At the r²SCAN level, intermetallic GdCu4Tl in F-43m, No. 216 shows an average QTAIM atomic volume of Gd of 16.2 Å³, an average QTAIM atomic volume of Cu of 14.0 Å³ and an average QTAIM atomic volume of Tl of 22.6 Å³.

At the r²SCAN level, intermetallic Cu3Sn in R-3m, No. 166 shows an average QTAIM atomic volume of Cu of 12.7 Å³ and an average QTAIM atomic volume of Sn of 19.8 Å³.

At the r²SCAN level, Mg2NiPdAs2 (magnesium nickel palladium arsenide) in Ibam, No. 72 shows an average QTAIM atomic volume of Mg of 6.2 Å³, an average QTAIM atomic volume of Ni of 13.2 Å³, an average QTAIM atomic volume of Pd of 19.3 Å³ and an average QTAIM atomic volume of As of 27.4 Å³.

According to r2SCAN+U, Ni2CoMn3(PO4)6 in P1, No. 1 has an average QTAIM atomic volume of Ni of 10.2 Å³, an average QTAIM atomic volume of Co of 7.5 Å³, an average QTAIM atomic volume of Mn of 6.9 Å³, an average QTAIM atomic volume of P of 2.8 Å³ and an average QTAIM atomic volume of O of 14.5 Å³.

According to r2SCAN+rVV10, La2YCBi in P4/mmm, No. 123 has an average QTAIM atomic volume of La of 24.6 Å³, an average QTAIM atomic volume of Y of 18.7 Å³, an average QTAIM atomic volume of C of 18.6 Å³ and an average QTAIM atomic volume of Bi of 47.2 Å³.

According to r²SCAN, intermetallic La6CoIrSn2 in C2/m, No. 12 has an average QTAIM atomic volume of La of 26.7 Å³, an average QTAIM atomic volume of Co of 22.4 Å³, an average QTAIM atomic volume of Ir of 31.2 Å³ and an average QTAIM atomic volume of Sn of 53.2 Å³.

According to r²SCAN, SrZnOSe in Cmc21, No. 36 has an average QTAIM atomic volume of Sr of 18.7 Å³, an average QTAIM atomic volume of Zn of 13.2 Å³, an average QTAIM atomic volume of O of 16.3 Å³ and an average QTAIM atomic volume of Se of 35.9 Å³.

At the r²SCAN level, Zr3PtS (zirconium platinum sulfide) in Cmcm, No. 63 shows an average QTAIM atomic volume of Zr of 16.1 Å³, an average QTAIM atomic volume of Pt of 29.6 Å³ and an average QTAIM atomic volume of S of 21.1 Å³.

According to r²SCAN, intermetallic Hf2FeCu3Al2 in P3m1, No. 156 has an average QTAIM atomic volume of Hf of 14.3 Å³, an average QTAIM atomic volume of Fe of 18.4 Å³, an average QTAIM atomic volume of Cu of 18.0 Å³ and an average QTAIM atomic volume of Al of 9.6 Å³.

At the r²SCAN level, BaRh4Se8 (barium rhodium selenide) in C2/m, No. 12 shows an average QTAIM atomic volume of Ba of 26.9 Å³, an average QTAIM atomic volume of Rh of 15.7 Å³ and an average QTAIM atomic volume of Se of 23.3 Å³.

According to r²SCAN, intermetallic LaIrGa5 in P4/mmm, No. 123 has an average QTAIM atomic volume of La of 20.7 Å³, an average QTAIM atomic volume of Ir of 23.2 Å³ and an average QTAIM atomic volume of Ga of 18.5 Å³.

According to r2SCAN+rVV10, RbCuGa2Br8 in P-3 has an average QTAIM atomic volume of Rb of 29.9 Å³, an average QTAIM atomic volume of Cu of 13.1 Å³, an average QTAIM atomic volume of Ga of 12.9 Å³ and an average QTAIM atomic volume of Br of 35.3 Å³.

At the r2SCAN+U level, Tl2CuCl3F in Immm, No. 71 shows an average QTAIM atomic volume of Tl of 30.9 Å³, an average QTAIM atomic volume of Cu of 10.0 Å³, an average QTAIM atomic volume of Cl of 27.8 Å³ and an average QTAIM atomic volume of F of 13.7 Å³.

At the r²SCAN level, Na2HfTe3O12 in R-3m, No. 166 shows an average QTAIM atomic volume of Na of 9.8 Å³, an average QTAIM atomic volume of Hf of 9.9 Å³, an average QTAIM atomic volume of Te of 8.3 Å³ and an average QTAIM atomic volume of O of 15.7 Å³.

According to r²SCAN, Ca2LaSnO (calcium lanthanum tin oxide) in P4/mmm, No. 123 has an average QTAIM atomic volume of Ca of 14.8 Å³, an average QTAIM atomic volume of La of 24.8 Å³, an average QTAIM atomic volume of Sn of 49.5 Å³ and an average QTAIM atomic volume of O of 15.0 Å³.

At the r²SCAN level, intermetallic Pt12AlSn3 in P4/mmm, No. 123 shows an average QTAIM atomic volume of Pt of 17.4 Å³, an average QTAIM atomic volume of Al of 5.3 Å³ and an average QTAIM atomic volume of Sn of 13.5 Å³.